When Pt<sub>4</sub>PdNi<sub>5</sub> (space group P4/mmm, tetragonal) is calculated with EAM (force field), the min. optical phonon freq. at Γ (imag. as negative) is 40.71 cm⁻¹.

When InGa5Sb3As3 (space group Pmm2) is calculated with SevenNet-0 (machine-learned potential), the min. optical phonon freq. at Γ (imag. as negative) is 36.10 cm⁻¹.

When CO2 (space group Pa-3) (at 4 GPa) is calculated with rVV10, the min. optical phonon freq. at Γ (imag. as negative) is 104.4 cm⁻¹.

When SnPtS<sub>4</sub> (space group P2/m, monoclinic) is calculated with rVV10, the min. optical phonon freq. at Γ (imag. as negative) is 97.48 cm⁻¹.

When MoFeCoGe (space group F-43m) is calculated with PBEsol, the min. optical phonon freq. at Γ (imag. as negative) is 191.9 cm⁻¹.

When V4Al23 (space group P63/mmc) is calculated with SevenNet-0 (machine-learned potential), the min. optical phonon freq. at Γ (imag. as negative) is 27.31 cm⁻¹.

When ordered Mg<sub>0.25</sub>Zn<sub>0.75</sub>S<sub>0.75</sub>Te<sub>0.25</sub> (space group P3m1, trigonal) is calculated with PBEsol, the min. optical phonon freq. at Γ (imag. as negative) is 24.74 cm⁻¹.

When ScAsS4 (space group I-4) is calculated with HISS+SOC, the min. optical phonon freq. at Γ (imag. as negative) is 75.76 cm⁻¹.

When ordered In<sub>0.25</sub>Al<sub>0.75</sub>As<sub>0.25</sub>Sb<sub>0.75</sub> (space group Amm2, orthorhombic) is calculated with MACE-MPA-0 (machine-learned potential), the min. optical phonon freq. at Γ (imag. as negative) is 43.94 cm⁻¹.

We ran PET-MAD-S 1.6+D3(BJ) (machine-learned potential) on C6H8N2 (space group P21/c) (at 6 GPa) and found that its min. optical phonon freq. at Γ (imag. as negative) is 105.7 cm⁻¹.

We ran PET-OMat-S (machine-learned potential) on Cr3Co4Si (space group I4/mmm) and found that its min. optical phonon freq. at Γ (imag. as negative) is 188.1 cm⁻¹.

When Hf<sub>5</sub>W<sub>4</sub> (space group P-3m1, trigonal) is calculated with PET-OMat-S (machine-learned potential), the min. optical phonon freq. at Γ (imag. as negative) is 54.42 cm⁻¹.

We ran rVV10 on CS<sub>2</sub> (space group P4<sub>2</sub>/mnm, tetragonal) (P = 3 GPa) and found that its min. optical phonon freq. at Γ (imag. as negative) is 84.51 cm⁻¹.

When TaCo<sub>6</sub>Al<sub>5</sub> (space group Cmmm, orthorhombic) is calculated with EAM (force field), the min. optical phonon freq. at Γ (imag. as negative) is -47.91 cm⁻¹.

When W2AlInSe8 (space group Cm) is calculated with PET-OMAD-S (machine-learned potential), the min. optical phonon freq. at Γ (imag. as negative) is 36.87 cm⁻¹.

When U<sub>2</sub>OsC<sub>2</sub> (space group I4/mmm, tetragonal) is calculated with PET-OMat-S (machine-learned potential), the min. optical phonon freq. at Γ (imag. as negative) is 99.05 cm⁻¹.

When PtHg<sub>4</sub>Cu<sub>3</sub> (space group Pmmm, orthorhombic) is calculated with PET-OMAD-S (machine-learned potential), the min. optical phonon freq. at Γ (imag. as negative) is 22.62 cm⁻¹.

When Ni2AgCuSn4 (space group P-3m1) is calculated with PBEsol, the min. optical phonon freq. at Γ (imag. as negative) is 66.16 cm⁻¹.

When CuAg2In2 (space group P-3m1) is calculated with MACE-MPA-0 (machine-learned potential), the min. optical phonon freq. at Γ (imag. as negative) is 51.79 cm⁻¹.

When C<sub>8</sub>H<sub>6</sub>N<sub>2</sub>O<sub>2</sub>Te<sub>4</sub> (space group P-1, triclinic) is calculated with rVV10, the min. optical phonon freq. at Γ (imag. as negative) is 36.59 cm⁻¹.

We ran MACE-MPA-0 (machine-learned potential) on IrPtPdSi<sub>3</sub> (space group P4mm, tetragonal) (remark: doubtful: it relaxed to a cell whose proportions differ from the given one's by over 8%) and found that its min. optical phonon freq. at Γ (imag. as negative) is -52.68 cm⁻¹.

We ran MACE-MPA-0 (machine-learned potential) on BePbHgSe<sub>3</sub> (space group Cm, monoclinic) and found that its min. optical phonon freq. at Γ (imag. as negative) is 18.63 cm⁻¹.

When SrVAlS<sub>4</sub> (space group P4/nbm, tetragonal) is calculated with PET-OMat-S (machine-learned potential), the min. optical phonon freq. at Γ (imag. as negative) is 49.63 cm⁻¹.

When RbNa2Bi (space group Pmmn) is calculated with PBEsol, the min. optical phonon freq. at Γ (imag. as negative) is 39.12 cm⁻¹.

When ScTiRuIn (space group P4mm, tetragonal) is calculated with PBEsol, the min. optical phonon freq. at Γ (imag. as negative) is 109.5 cm⁻¹.

We ran PET-OMat-S (machine-learned potential) on Ti2FeIr2PdTl2 (space group P-4m2) and found that its min. optical phonon freq. at Γ (imag. as negative) is 70.40 cm⁻¹.

We ran MACE-MPA-0 (machine-learned potential) on Sc2Ga2SnO8 (space group C2/m) and found that its min. optical phonon freq. at Γ (imag. as negative) is 57.16 cm⁻¹.

When HfTaGe (space group I4/mmm) is calculated with HSE12s, the min. optical phonon freq. at Γ (imag. as negative) is 97.78 cm⁻¹.

When MgLa<sub>2</sub>Cu<sub>3</sub>Al<sub>4</sub> (space group P-4m2, tetragonal) is calculated with HSE06, the min. optical phonon freq. at Γ (imag. as negative) is 83.87 cm⁻¹.

When β-brass (CuZn) (under biaxial strain of -1.5% in the (111) plane) is calculated with LDA, the min. optical phonon freq. at Γ (imag. as negative) is 231.9 cm⁻¹.

We ran PBEsol on ordered Sr<sub>3</sub>Si<sub>0.5</sub>Ge<sub>0.5</sub>O (space group P4/mmm, tetragonal) and found that its min. optical phonon freq. at Γ (imag. as negative) is 54.42 cm⁻¹.

When Hf<sub>4</sub>Zn<sub>2</sub>Sn<sub>5</sub> (space group P2/m, monoclinic) is calculated with PBEsol, the min. optical phonon freq. at Γ (imag. as negative) is 43.73 cm⁻¹.